{"compound": "cubic InCo₇", "space_group": "Fm3̄m, cubic", "method": "LDA", "formation energy [eV per atom]": 0.2}
{"compound": "tetragonal Ni₃CuMo₂Ti₆", "space_group": "I4mm, tetragonal", "method": "MS-B86bl", "remark": "doubtful: it includes the strain energy of another functional's geometry", "formation energy [eV per atom]": -0.2}
{"compound": "B1 AlN", "method": "evGW0@r2SCAN", "calculated band gap [eV]": 6.9, "measured": "AlN (wurtzite, P63mc): band gap = 6.1 eV (0 K)"}
{"compound": "tetragonal ZnAuPd", "space_group": "I4mm, tetragonal", "system": "+1.5% equibiaxial strain in (001)", "method": "GGA-PBEsol", "lowest optical phonon at the zone centre (negative if imaginary) [cm⁻¹]": 102.0}
{"compound": "rhombohedral HfZnO₃", "space_group": "R3̄, rhombohedral", "method": "N12-SX", "calculated band gap [eV]": 6.0}
{"compound": "orthorhombic AlInAsP", "space_group": "Pmmn, orthorhombic", "method": "GGA-PBEsol", "remark": "doubtful: the cells may differ in a second way, such as a distortion that only some of them made, so their differences needn't come from the stated change", "formation energy [eV per atom]": -0.2}
{"compound": "In3GaSb4Se4", "space_group": "Cm", "method": "rVV10", "electron effective mass [electron masses]": 0.38}
{"compound": "tetragonal In₂MgSiN₄", "space_group": "I4̄2m, tetragonal", "method": "HISS", "calculated smallest direct gap [eV]": 3.361}
{"compound": "orthorhombic AlSc₄YN₆", "space_group": "Pmmm, orthorhombic", "method": "PET-OMAD-S+D3(BJ) (machine-learned potential)", "bulk modulus [GPa]": 204}
{"compound": "RhPdCuAl", "space_group": "F-43m", "method": "GGA-PBEsol", "lowest optical phonon at the zone centre (negative if imaginary) [cm⁻¹]": 177.5}
{"compound": "Y2ScInN4", "space_group": "Cmmm", "method": "GGA-PBEsol", "hole mass (harmonic mean over directions) [m_e]": 0.369, "shear modulus (Hill average) [GPa]": 116.3, "Young's modulus (Hill average) [GPa]": 286.4, "Poisson's ratio (Hill average)": 0.231, "longitudinal speed of sound in a polycrystal [km/s]": 7.318}
{"compound": "SrAu3", "space_group": "R-3m", "method": "BEEF-vdW", "formation energy [eV per atom]": -0.6}
{"compound": "LiZn2AlO4", "space_group": "I-42m", "method": "MACE-MPA-0 (machine-learned potential)", "bulk modulus [GPa]": 114}
{"compound": "trigonal PbAlO₃", "space_group": "P3̄1m, trigonal", "method": "GGA-PBEsol", "volume [Å³ per atom]": 15}
{"compound": "monoclinic Cu₇FeCo₂", "space_group": "Pm, monoclinic", "method": "GGA-PBEsol", "density of states within about 0.4 eV of the Fermi level [states/eV per atom]": 0.632, "spin polarisation near the Fermi level [%]": -43.63, "highest zone-centre vibration of the computed cell [cm⁻¹]": 292.2, "largest spin moment on one atom [μB]": 2.491, "energy of mixing from CoCu4 and CoFe4 in the R-3m structure [meV/atom]": 11.6}
{"compound": "orthorhombic Mo₈NbTa", "space_group": "Cmmm, orthorhombic", "system": "+1% equibiaxial strain in (001)", "method": "HSE", "calculated band gap [eV]": 0.0}
{"compound": "orthorhombic Ga₂ScN₃", "space_group": "Imm2, orthorhombic", "system": "at the lattice parameters of ScIn₂N₃", "method": "DD-RSH-CAM", "calculated smallest direct gap [eV]": 2.532}
{"compound": "rutile GeO₂", "system": "uniaxial strain ∥ [110]: +2%, transverse dimensions constant", "method": "rigid-ion Morse (force field)", "energy relative to the unstrained cell [meV/atom]": 5.503, "uniaxial stress, positive in tension [GPa]": 9.050}
{"compound": "hexagonal AgCsS", "space_group": "P6̄m2, hexagonal", "system": "at the lattice parameters of RbAgS", "method": "HSE", "calculated band gap [eV]": 1.7}
{"compound": "orthorhombic ZnCa₃RbPAs₂", "space_group": "Pmm2, orthorhombic", "method": "PBEsol+D3(BJ)+U", "volume [Å³ per atom]": 27}
{"compound": "AgCuSn", "space_group": "I4mm", "method": "r²SCAN", "density of states within about 0.2 eV of the Fermi level [states/eV per atom]": 0.284, "shear modulus (Hill average) [GPa]": 11.74, "Young's modulus (Hill average) [GPa]": 33.75, "elastic constant C11 [GPa]": 85.71, "elastic constant C12 [GPa]": 84.39, "elastic constant C13 [GPa]": 84.86}
{"compound": "orthorhombic Ga₂ZrHf₅N₂", "space_group": "Amm2, orthorhombic", "system": "at the lattice parameters of ZrV₅Ga₂N₂", "method": "HSE", "calculated band gap [eV]": 0.0}
{"compound": "orthorhombic Ga₂BaTe₄", "space_group": "Cccm, orthorhombic", "method": "GGA-PBEsol", "volume [Å³ per atom]": 34}
{"compound": "orthorhombic Mo₂ZrSi₆", "space_group": "C222, orthorhombic", "method": "r²SCAN", "remark": "doubtful: the average over energy may be far from the value at the Fermi level itself, and can even change the other way", "density of states within about 0.2 eV of the Fermi level [states/eV per atom]": 0.233}
{"compound": "cubic AlLiCs₂Cl₆", "space_group": "Fm3̄m, cubic", "system": "at a pressure of 1 GPa", "method": "GGA-PBEsol", "volume [Å³ per atom]": 24}
{"compound": "monoclinic GaAlIn₂P₃As", "space_group": "Cm, monoclinic", "method": "PET-OMat-S+D3(BJ) (machine-learned potential)", "volume [Å³ per atom]": 23}
{"compound": "Mo3SSe5", "space_group": "P3m1", "method": "r2SCAN+rVV10", "lowest optical phonon at the zone centre (negative if imaginary) [cm⁻¹]": 18.08}
{"compound": "orthorhombic AlGa₃P₄", "space_group": "Pmm2, orthorhombic", "method": "HSE", "remark": "doubtful: it includes the strain energy of another functional's geometry", "formation energy [eV per atom]": -0.6}
{"compound": "orthorhombic InCuHfMg", "space_group": "Imm2, orthorhombic", "method": "r²SCAN", "density of states within about 0.4 eV of the Fermi level [states/eV per atom]": 0.346, "highest zone-centre vibration of the computed cell [cm⁻¹]": 254.7}
{"compound": "trigonal Mo₂WS₅Se", "space_group": "P3m1, trigonal", "method": "HSE06+D3(BJ)", "volume [Å³ per atom]": 17}
{"compound": "monoclinic SrGeS₂", "space_group": "Pm, monoclinic", "method": "PET-OMat-S (machine-learned potential)", "formation energy [eV per atom]": -1.2}
{"compound": "trigonal HgCd₅Te₆", "space_group": "P3m1, trigonal", "method": "HSE", "calculated band gap [eV]": 1.1}